{"formula": "ordered Sn₀.₈Ge₀.₂S₀.₆Te₀.₄", "sg": "Cm, monoclinic", "case": "neutral germanium interstitial (Geᵢ), 30-atom cell, from the pure elements", "xc": "PBE", "remark": "doubtful: it includes the strain energy of another functional's geometry", "formation enthalpy [eV]": 2.05}